DFT results

Mn$_{2}$Co$_{2}$Al$_{7}$ [C2/m, No. 12]
functional: r²SCAN
remark: metallic, and in good metals electrons carry most of the heat
bulk/shear modulus ratio: 1.46
longitudinal acoustic velocity: 7.12 km/s
transverse speed of sound: 4.26 km/s
mean sound velocity v$_{m}$: 4.72 km/s
Debye temperature: 588 K
κ$_{L}$,min: 1.5 W/(m K)

TiZn$_{16}$ [Cmcm, No. 63]
functional: r²SCAN
remark: metallic, and in good metals electrons carry most of the heat
bulk/shear modulus ratio: 2.65
longitudinal acoustic velocity: 4.42 km/s
transverse speed of sound: 2.21 km/s
mean sound velocity v$_{m}$: 2.48 km/s
Debye temperature: 304 K
κ$_{L}$,min: 0.83 W/(m K)

Mg2Zn2Al [P4/mbm]
functional: r²SCAN
remark: metallic, and in good metals electrons carry most of the heat
bulk/shear modulus ratio: 2.01
longitudinal acoustic velocity: 5.22 km/s
transverse speed of sound: 2.85 km/s
mean sound velocity v$_{m}$: 3.18 km/s
Debye temperature: 361 K
κ$_{L}$,min: 0.88 W/(m K)

ScTi$_{2}$NbN$_{4}$ [P2/m, No. 10]
functional: r²SCAN
remark: metallic, and in good metals electrons carry most of the heat
bulk/shear modulus ratio: 1.56
longitudinal acoustic velocity: 9.41 km/s
transverse speed of sound: 5.54 km/s
mean sound velocity v$_{m}$: 6.14 km/s
Debye temperature: 843 K
κ$_{L}$,min: 2.4 W/(m K)

La2ZnCoO6 [R-3]
functional: r2SCAN+U
bulk/shear modulus ratio: 2.88
longitudinal acoustic velocity: 5.95 km/s
transverse speed of sound: 2.90 km/s
mean sound velocity v$_{m}$: 3.26 km/s
Debye temperature: 428 K
κ$_{L}$,min: 1.3 W/(m K)

LiHgI$_{3}$ [Cmc2$_{1}$, No. 36]
functional: r2SCAN+rVV10
bulk/shear modulus ratio: 2.31
longitudinal acoustic velocity: 2.05 km/s
transverse speed of sound: 1.07 km/s
mean sound velocity v$_{m}$: 1.20 km/s
Debye temperature: 109 K
κ$_{L}$,min: 0.22 W/(m K)

elpasolite Cs$_{2}$NaScF$_{6}$
functional: r²SCAN
bulk/shear modulus ratio: 1.89
longitudinal acoustic velocity: 4.02 km/s
transverse speed of sound: 2.24 km/s
mean sound velocity v$_{m}$: 2.49 km/s
Debye temperature: 287 K
κ$_{L}$,min: 0.71 W/(m K)

CaCuAl [Pbcm, No. 57]
functional: r²SCAN
remark: metallic, and in good metals electrons carry most of the heat
bulk/shear modulus ratio: 2.03
longitudinal acoustic velocity: 5.27 km/s
transverse speed of sound: 2.87 km/s
mean sound velocity v$_{m}$: 3.20 km/s
Debye temperature: 352 K
κ$_{L}$,min: 0.83 W/(m K)

TiO2-II [Pbcn]
functional: r²SCAN
bulk/shear modulus ratio: 2.44
longitudinal acoustic velocity: 9.04 km/s
transverse speed of sound: 4.65 km/s
mean sound velocity v$_{m}$: 5.21 km/s
Debye temperature: 715 K
κ$_{L}$,min: 2.2 W/(m K)
experiment: TiO2 (rutile, P42/mnm): longitudinal speed of sound 9.262 km/s (single crystal, 298 K, Hill average from single-crystal constants, ultrasonic pulse), transverse speed of sound 5.137 km/s (single crystal, 298 K, Hill average from single-crystal constants, ultrasonic pulse), Debye temperature 752 K (350 to 700 K, calorimetric, average from high-temperature heat capacity, heat capacity Debye fit)

Sc7NBr12 [R-3]
functional: r2SCAN+rVV10
bulk/shear modulus ratio: 1.35
longitudinal acoustic velocity: 3.80 km/s
transverse speed of sound: 2.32 km/s
mean sound velocity v$_{m}$: 2.56 km/s
Debye temperature: 263 K
κ$_{L}$,min: 0.56 W/(m K)

ordered Hf$_{0.75}$Zr$_{0.25}$Zn$_{2}$ [P3m1, No. 156]
functional: r²SCAN
remark: metallic, and in good metals electrons carry most of the heat
bulk/shear modulus ratio: 1.61
longitudinal acoustic velocity: 4.73 km/s
transverse speed of sound: 2.76 km/s
mean sound velocity v$_{m}$: 3.06 km/s
Debye temperature: 360 K
κ$_{L}$,min: 0.89 W/(m K)

SrNiP [P213]
functional: r²SCAN
remark: metallic, and in good metals electrons carry most of the heat
bulk/shear modulus ratio: 2.23
longitudinal acoustic velocity: 5.15 km/s
transverse speed of sound: 2.73 km/s
mean sound velocity v$_{m}$: 3.05 km/s
Debye temperature: 337 K
κ$_{L}$,min: 0.82 W/(m K)

MnB$_{2}$O$_{4}$ [C2/c, No. 15]
functional: r2SCAN+U
bulk/shear modulus ratio: 2.59
longitudinal acoustic velocity: 7.70 km/s
transverse speed of sound: 3.89 km/s
mean sound velocity v$_{m}$: 4.36 km/s
Debye temperature: 637 K
κ$_{L}$,min: 2.1 W/(m K)

Er$_{3}$NiGaS$_{7}$ [P6$_{3}$, No. 173]
functional: r²SCAN
bulk/shear modulus ratio: 1.73
longitudinal acoustic velocity: 4.55 km/s
transverse speed of sound: 2.60 km/s
mean sound velocity v$_{m}$: 2.89 km/s
Debye temperature: 318 K
κ$_{L}$,min: 0.74 W/(m K)

La$_{3}$AuSnS$_{7}$ [P6$_{3}$, No. 173]
functional: r²SCAN
bulk/shear modulus ratio: 2.02
longitudinal acoustic velocity: 4.33 km/s
transverse speed of sound: 2.36 km/s
mean sound velocity v$_{m}$: 2.64 km/s
Debye temperature: 272 K
κ$_{L}$,min: 0.61 W/(m K)

AuZn15 [P-6m2]
functional: r²SCAN
remark: metallic, and in good metals electrons carry most of the heat
bulk/shear modulus ratio: 2.87
longitudinal acoustic velocity: 4.07 km/s
transverse speed of sound: 1.99 km/s
mean sound velocity v$_{m}$: 2.23 km/s
Debye temperature: 274 K
κ$_{L}$,min: 0.76 W/(m K)